Calculated properties

conversion of surface-bound cyclo[CCCH2CH2CH(O)CHCH2CH2] to cyclo[CCCH2CH2CCH(O)CH2CH2] by O adatoms, with OH* as co-product, on Ir(211)
functional: harmonic transition-state theory on rev-vdW-DF2
remark: this method missed its lab check on barriers; a lower path, on which other bonds change too, may exist; a much lower path may exist
log10 of the forward rate constant in s⁻¹ (200 °C, per site at unit coverages): -10.4
log10 of the forward rate constant in s⁻¹ (300 °C, per site at unit coverages): -6.2
log10 of the forward rate constant in s⁻¹ (400 °C, per site at unit coverages): -3.3
log10 of the backward rate constant in s⁻¹ (300 °C, per site at unit coverages): -4.9

Si2N2O (space group Cmc21), Ge on Si's site, charge -1, spin 1/2, about C1 symmetry, nucleus: Si with 1 O at 1.61 Å and 3 N at 1.73 to 1.75 Å, 2.99 Å from the atom with the most spin
functional: r2SCAN on HSE06 geometries
remark: this charge is never the stable one
net spin on the atom (in its Voronoi cell): 0.003 electrons

gaseous IrCp(SMe2), name: (cyclopentadienyl)(dimethyl sulfide)iridium
functional: ωB97X-D3(BJ)
remark: a ground state's spin is unsure
Hirshfeld charge on the Ir atom: -0.12 e
Hirshfeld charge on the cyclopentadienyl ligand: -0.04 e
Hirshfeld charge on the dimethyl sulfide ligand: 0.16 e

gaseous Al2Me6, name: trimethylaluminium dimer
functional: ωB97M-V//ωB97X-D3(BJ)
remark: not checked against measurements; unsure, as CCSD(T) disagrees
anion vertical detachment energy (the anion is rearranged): 2.31 eV

t-ZrO2:Sc (P42/nmc) with 6.25% Sc on the cation sublattice and 1.56% charge-compensating V_O on the O sublattice, lattice-matched to the polar phase's (111) plane under -1% biaxial strain, own minimum-energy orientation, cation disorder from a single Zr30Sc2O63 SQS
functional: r2SCAN
remark: not checked against measurements
mean optical permittivity: 5.03

amorphous Al2O3 with 7.2 OH/nm², reaction O-H* + SiMe2(tBu)(NMe2) → O-SiMe2(tBu)* + HNMe2 (SiMe2(tBu)(NMe2) = (tert-butyl)(dimethylamino)dimethylsilane), 1.11 nm² supercell
functional: r2SCAN+rVV10
remark: one patch of a glass that a learned potential made; the saddle may be that of another motion; the slab has a lower form
Bader charge of the reacting O atom at the transition state: -1.69 e
Bader charge of the reacting H atom at the transition state: 0.43 e
Bader charge of the reacting Si atom at the transition state: 2.91 e
Bader charge of the reacting N atom at the transition state: -1.19 e

gaseous ZrCp2Me2, name: bis(cyclopentadienyl)dimethylzirconium
functional: binary-encounter-Bethe (BEB) theory on Hartree-Fock orbitals with an ωB97M-V threshold
remark: not checked against measurements; Hartree-Fock's electronic state may differ from DFT's
electron-impact ionization rate coefficient (Maxwellian electrons, kT = 2 eV): 1.2e-15 m³/s
electron-impact ionization rate coefficient (Maxwellian electrons, kT = 3 eV): 8.3e-15 m³/s
electron-impact ionization rate coefficient (Maxwellian electrons, kT = 5 eV): 4.8e-14 m³/s
electron-impact ionization rate coefficient (Maxwellian electrons, kT = 10 eV): 2.3e-13 m³/s

Co(0001) with 4.8 I per nm² on its terrace, etch step *CoI + *I → CoI2(g) (the Co is an adatom, and takes I from the terrace), 0.84 nm² cell
functional: rev-vdW-DF2//r2SCAN+rVV10
remark: not checked against measurements; another form of the site takes a further ligand with no barrier; other bonds change too; the open-shell product is less sure
overall barrier (largest rise from any state to a later one, desorption included): 3.24 eV

low-density amorphous SiO2, one CO molecule, lowest-energy solute site in one amorphous cell, centred 3.02 Å from the nearest atom of the solute-free host, minimum solute–host separation r(C–O) = 3.00 Å
functional: PBE0-D3(BJ) on r2SCAN+rVV10 geometries
remark: not checked against measurements; the glass is a bond-switching model
solution energy (from the free gas, negative if bound): -0.30 eV

m-HfO2 (011) slab in vacuum (P21/c, 10 cation layers), zero adsorbate coverage
functional: r2SCAN+rVV10
remark: not checked against measurements
mean bond length in cation layer 1 (counted from the surface, mean of both faces): 2.062 Å
mean bond length in cation layer 2 (counted from the surface, mean of both faces): 2.119 Å
mean bond length in cation layer 3 (counted from the surface, mean of both faces): 2.123 Å
mean bond length in cation layer 4 (counted from the surface, mean of both faces): 2.127 Å
mean bond length in cation layer 5 (counted from the surface, mean of both faces): 2.125 Å

NbN (space group P-6m2), Co migration by the vacancy mechanism, on Nb's site, paired with a vacancy of Nb, rich limits set by the pure elements or spontaneous vacancies, ignoring other compounds
functional: optB86b-vdW on r2SCAN geometries
remark: the same calculation in r2SCAN missed its lab check; diffusion in real samples may be far faster
activation energy of diffusion with equilibrium vacancies (Nb-rich): 5.77 eV
activation energy of diffusion with equilibrium vacancies (N-rich): 3.09 eV

reaction Ru(tmm)(CO)3* + O* → Ru(tmm)(CO)2* + CO2* on Ru(10-11), tmm: trimethylenemethane
functional: optB88-vdW//rev-vdW-DF2
remark: the same calculation in rev-vdW-DF2 missed its lab check; only an estimate, as no saddle converged
activation barrier from the separately adsorbed reactants: 1.82 eV